According to HSE06 on r2SCAN+rVV10 geometries, cation-deficient rocksalt ZnO with 4.17% Ga and 2.08% compensating vacancies on the cation sublattice (zero external stress, random alloy modelled by one Zn45Ga2O48 SQS) (remark: this method missed its lab check) has a calculated electronic band gap (counting any defect levels) of 2.77 eV.
At the HSE06 on r2SCAN+rVV10 geometries level, polar orthorhombic (Pca21) ZrO2 with uncompensated vacancies on 3.12% of the O sites ((001) film at +2% biaxial strain, Zr32O62 cell) (remark: not checked against measurements) shows a calculated electronic band gap (counting any defect levels) of 2.14 eV.
At the HSE06 on r2SCAN+rVV10 geometries level, wz-AlN with Y on 8.33% of all cation sites, added plane by plane to adjacent (0001) layers (stress-free Al44Y4N48 supercell, coherent polarization reversal via the layered hexagonal structure) shows a calculated electronic band gap (at the transition state) of 3.82 eV.
According to HSE06 on r2SCAN+rVV10 geometries, AlN in the NaCl (B1) structure containing 8.33% lithium and 16.7% titanium on the metal sites (zero external stress, random alloy modelled by one Al36Ti8Li4N48 SQS) (remark: this method missed its lab check) has a calculated electronic band gap (counting any defect levels) of 1.97 eV.